Computed values

| Crystal | Space group | Functional | Result |
|---|---|---|---|
| chromium niobate (CrNbO4) | C2/m | r2SCAN+U | rms displacement at 298 K (Cr, a) 0.059 Å; rms displacement at 298 K (Cr, b) 0.056 Å; rms displacement at 298 K (Cr, c) 0.057 Å; rms displacement at 298 K (Nb, a) 0.057 Å; rms displacement at 298 K (Nb, b) 0.057 Å; rms displacement at 298 K (Nb, c) 0.056 Å |
| NaBaBO3 | C2/m | DFT (r2SCAN) | rms displacement at 298 K (B, a) 0.080 Å; rms displacement at 298 K (B, b) 0.086 Å; rms displacement at 298 K (B, c) 0.091 Å; rms displacement at 298 K (O, a) 0.090 Å; rms displacement at 298 K (O, b) 0.093 Å; rms displacement at 298 K (O, c) 0.142 Å |
| Cu2GaAlSe4 | I-4 | DFT (r2SCAN) | rms displacement at 298 K (Cu, c) 0.127 Å; rms displacement at 298 K (Cu, perpendicular to c) 0.127 Å; rms displacement at 298 K (Ga, c) 0.096 Å; rms displacement at 298 K (Ga, perpendicular to c) 0.098 Å; rms displacement at 298 K (Al, c) 0.094 Å; rms displacement at 298 K (Al, perpendicular to c) 0.097 Å |
| Ga2Al2As2O9 | Pbam | DFT (r2SCAN) | rms displacement at 298 K (Ga, a) 0.065 Å; rms displacement at 298 K (Ga, b) 0.067 Å; rms displacement at 298 K (Ga, c) 0.065 Å; rms displacement at 298 K (Al, a) 0.067 Å; rms displacement at 298 K (Al, b) 0.066 Å; rms displacement at 298 K (Al, c) 0.055 Å |
| KNaNbOF5 | Pna21 | DFT (r2SCAN) | rms displacement at 298 K (F, a) 0.153 Å; rms displacement at 298 K (F, b) 0.150 Å; rms displacement at 298 K (F, c) 0.142 Å |
| D022 titanium trialuminide | - | DFT (r2SCAN) | rms displacement at 298 K (Ti, c) 0.057 Å; rms displacement at 298 K (Ti, perpendicular to c) 0.062 Å; rms displacement at 298 K (Al, c) 0.080 Å; rms displacement at 298 K (Al, perpendicular to c) 0.073 Å |
| Ni7PtSi8 | P-1 | DFT (r2SCAN) | rms displacement at 298 K (Si, a) 0.070 Å; rms displacement at 298 K (Si, b) 0.071 Å; rms displacement at 298 K (Si, c) 0.070 Å |
| Y2ZnS4 | Pnma | DFT (r2SCAN) | rms displacement at 298 K (S, a) 0.099 Å; rms displacement at 298 K (S, b) 0.099 Å; rms displacement at 298 K (S, c) 0.096 Å |
| copper molybdate (CuMoO4) | P-1 | DFT (r2SCAN) | rms displacement at 298 K (Cu, a) 0.100 Å; rms displacement at 298 K (Cu, b) 0.080 Å; rms displacement at 298 K (Cu, c) 0.079 Å; rms displacement at 298 K (Mo, a) 0.083 Å; rms displacement at 298 K (Mo, b) 0.074 Å; rms displacement at 298 K (Mo, c) 0.071 Å |
| MgFeCrO4 | P4122 | r2SCAN+U | rms displacement at 298 K (O, c) 0.068 Å; rms displacement at 298 K (O, perpendicular to c) 0.067 Å |
| YBiFe2O6 | R3 | r2SCAN+U | rms displacement at 298 K (Y, c) 0.085 Å; rms displacement at 298 K (Y, perpendicular to c) 0.073 Å; rms displacement at 298 K (Bi, c) 0.075 Å; rms displacement at 298 K (Bi, perpendicular to c) 0.078 Å; rms displacement at 298 K (Fe, c) 0.073 Å; rms displacement at 298 K (Fe, perpendicular to c) 0.067 Å |
| Rb2Pt(IO3)6 | R-3 | DFT (r2SCAN) | rms displacement at 298 K (O, c) 0.130 Å; rms displacement at 298 K (O, perpendicular to c) 0.127 Å |
| rubidium tetrachlorocuprate (Rb2CuCl4) | Cmce | r2SCAN+rVV10 | rms displacement at 298 K (Rb, a) 0.138 Å; rms displacement at 298 K (Rb, b) 0.168 Å; rms displacement at 298 K (Rb, c) 0.168 Å; rms displacement at 298 K (Cu, a) 0.125 Å; rms displacement at 298 K (Cu, b) 0.132 Å; rms displacement at 298 K (Cu, c) 0.132 Å |
| RbTmO2 | R-3m | DFT (r2SCAN) | rms displacement at 298 K (Rb, c) 0.099 Å; rms displacement at 298 K (Rb, perpendicular to c) 0.103 Å; rms displacement at 298 K (Tm, c) 0.072 Å; rms displacement at 298 K (Tm, perpendicular to c) 0.060 Å; rms displacement at 298 K (O, c) 0.081 Å; rms displacement at 298 K (O, perpendicular to c) 0.076 Å |
| ZrSeS2 | P2_1/m | r2SCAN+rVV10 | rms displacement at 298 K (Zr, a) 0.085 Å; rms displacement at 298 K (Zr, b) 0.068 Å; rms displacement at 298 K (Zr, c) 0.089 Å; rms displacement at 298 K (Se, a) 0.080 Å; rms displacement at 298 K (Se, b) 0.083 Å; rms displacement at 298 K (Se, c) 0.086 Å |
| Zn3GaRhO6 | R3m | DFT (r2SCAN) | rms displacement at 298 K (O, c) 0.077 Å; rms displacement at 298 K (O, perpendicular to c) 0.075 Å |
| CsErSiS4 | P2_12_12_1 | r2SCAN+rVV10 | rms displacement at 298 K (Si, a) 0.098 Å; rms displacement at 298 K (Si, b) 0.095 Å; rms displacement at 298 K (Si, c) 0.105 Å; rms displacement at 298 K (S, a) 0.110 Å; rms displacement at 298 K (S, b) 0.109 Å; rms displacement at 298 K (S, c) 0.112 Å |
| AgIrS2 | P2_1/m | DFT (r2SCAN) | rms displacement at 298 K (S, a) 0.074 Å; rms displacement at 298 K (S, b) 0.072 Å; rms displacement at 298 K (S, c) 0.069 Å |
| Li2Cu3(SeO3)2(SeO4)2 | C2/c | DFT (r2SCAN) | rms displacement at 298 K (Li, a) 0.129 Å; rms displacement at 298 K (Li, b) 0.122 Å; rms displacement at 298 K (Li, c) 0.131 Å; rms displacement at 298 K (Cu, a) 0.097 Å; rms displacement at 298 K (Cu, b) 0.093 Å; rms displacement at 298 K (Cu, c) 0.124 Å |
| Ba3Al2N4 | C2/c | DFT (r2SCAN) | rms displacement at 298 K (N, a) 0.094 Å; rms displacement at 298 K (N, b) 0.086 Å; rms displacement at 298 K (N, c) 0.091 Å |
| Ca2TeO5 | C2/c | DFT (r2SCAN) | rms displacement at 298 K (Ca, a) 0.079 Å; rms displacement at 298 K (Ca, b) 0.081 Å; rms displacement at 298 K (Ca, c) 0.079 Å; rms displacement at 298 K (Te, a) 0.059 Å; rms displacement at 298 K (Te, b) 0.058 Å; rms displacement at 298 K (Te, c) 0.058 Å |
| La2ZnCoO6 | R-3 | r2SCAN+U | rms displacement at 298 K (O, c) 0.099 Å; rms displacement at 298 K (O, perpendicular to c) 0.089 Å |
| NdPt5 | P6/mmm | DFT (r2SCAN) | rms displacement at 298 K (Nd, c) 0.143 Å; rms displacement at 298 K (Nd, perpendicular to c) 0.087 Å; rms displacement at 298 K (Pt, c) 0.063 Å; rms displacement at 298 K (Pt, perpendicular to c) 0.085 Å |
| monoclinic wolframite scandium niobate | - | DFT (r2SCAN) | rms displacement at 298 K (Sc, a) 0.069 Å; rms displacement at 298 K (Sc, b) 0.075 Å; rms displacement at 298 K (Sc, c) 0.070 Å; rms displacement at 298 K (Nb, a) 0.064 Å; rms displacement at 298 K (Nb, b) 0.062 Å; rms displacement at 298 K (Nb, c) 0.060 Å |
| tantalum hemicarbide (Ta2C) | Pbcn | DFT (r2SCAN) | rms displacement at 298 K (Ta, a) 0.049 Å; rms displacement at 298 K (Ta, b) 0.049 Å; rms displacement at 298 K (Ta, c) 0.050 Å; rms displacement at 298 K (C, a) 0.059 Å; rms displacement at 298 K (C, b) 0.059 Å; rms displacement at 298 K (C, c) 0.056 Å |
| Sr2Cu2ZnO2Se2 | I4/mmm | DFT (r2SCAN) | rms displacement at 298 K (O, c) 0.112 Å; rms displacement at 298 K (O, perpendicular to c) 0.088 Å; rms displacement at 298 K (Se, c) 0.106 Å; rms displacement at 298 K (Se, perpendicular to c) 0.097 Å |
| Ba3CaSi2 | Ibam | DFT (r2SCAN) | rms displacement at 298 K (Si, a) 0.126 Å; rms displacement at 298 K (Si, b) 0.116 Å; rms displacement at 298 K (Si, c) 0.132 Å |
| Na2Cu2Si4O11 | P-1 | DFT (r2SCAN) | rms displacement at 298 K (Na, a) 0.110 Å; rms displacement at 298 K (Na, b) 0.115 Å; rms displacement at 298 K (Na, c) 0.163 Å; rms displacement at 298 K (Cu, a) 0.079 Å; rms displacement at 298 K (Cu, b) 0.075 Å; rms displacement at 298 K (Cu, c) 0.094 Å |
| lenaite (silver iron sulfide) | - | DFT (r2SCAN) | rms displacement at 298 K (Ag, c) 0.191 Å; rms displacement at 298 K (Ag, perpendicular to c) 0.161 Å; rms displacement at 298 K (Fe, c) 0.112 Å; rms displacement at 298 K (Fe, perpendicular to c) 0.113 Å; rms displacement at 298 K (S, c) 0.129 Å; rms displacement at 298 K (S, perpendicular to c) 0.123 Å |
| HfRuP | P-62m | DFT (r2SCAN) | rms displacement at 298 K (Hf, c) 0.065 Å; rms displacement at 298 K (Hf, perpendicular to c) 0.063 Å; rms displacement at 298 K (Ru, c) 0.100 Å; rms displacement at 298 K (Ru, perpendicular to c) 0.059 Å; rms displacement at 298 K (P, c) 0.063 Å; rms displacement at 298 K (P, perpendicular to c) 0.069 Å |
| 6H-perovskite Ba3DyRu2O9 | - | DFT (r2SCAN) | rms displacement at 298 K (O, c) 0.095 Å; rms displacement at 298 K (O, perpendicular to c) 0.098 Å |
| delafossite platinum cobaltate | - | r2SCAN+U | rms displacement at 298 K (Co, c) 0.045 Å; rms displacement at 298 K (Co, perpendicular to c) 0.047 Å; rms displacement at 298 K (Pt, c) 0.044 Å; rms displacement at 298 K (Pt, perpendicular to c) 0.056 Å; rms displacement at 298 K (O, c) 0.052 Å; rms displacement at 298 K (O, perpendicular to c) 0.059 Å |